Calculated properties

| compound | method | remark | ΔE of reaction with adsorbates at infinite separation [eV] |
|---|---|---|---|
| CFCO(a) → CF(a) + CO(a) on the ruthenium (0001) surface | optB88-vdW//rev-vdW-DF2 | not checked against measurements | -1.40 |